Simulation summary

crystal  symmetry  case  method  phonon frequency at 50% of cumulative κ_lat (grain size 100 nm) [cm-1]  phonon frequency at 90% of cumulative κ_lat (grain size 100 nm) [cm-1]
ZnNi4O5  Immm  at 300 K  r2SCAN+U  124  281
CaMg14CoO16  P4/mmm  evaluated at temperature T = 300 K  r2SCAN+U  144  353